1. interstitial H near the Ge(001)/GeO2 interface, site in a-GeO2 at 1.7 Å from interface no. 1, bound to 1 O in the +1 state and to 1 H in the -1 state: HISS (remark: one site in one model; one charge is only metastable; the H stays a proton, with its electrons on the stack's own atoms; the same calculation in HSE06 missed its lab check) Et − Ev (+1/0), Ge 1.00 eV